DFT results

With PBEsol, we obtain for the Zr₆C₃O₂(110) surface in #12 (14.1 Å thick film) an electronic density of states near the Fermi level (within about 0.2 eV) of 0.466 states/eV per atom.

With r2SCAN, we obtain for a slab cut parallel to the (0001) plane of NbCo₃ (~14 Å thick) an electronic density of states near the Fermi level (within about 0.2 eV) of 0.469 states/eV per atom, a spin polarization around the Fermi energy of -48.42 % and a largest local magnetic moment (spin contribution) of 1.441 Bohr magnetons.

Calculations on the FeCo₅Al₆(010) surface in #65 (12.0 Å thick film) with HSE06 yield an electronic density of states near the Fermi level (within about 0.2 eV) of 0.241 states/eV per atom.

With PBEsol, we obtain for HoMn₂Si₂ in #139 an electronic density of states near the Fermi level (within about 0.2 eV) of 1.284 states/eV per atom, a spin polarization around the Fermi energy of -63.00 % and a largest local magnetic moment (spin contribution) of 3.681 Bohr magnetons.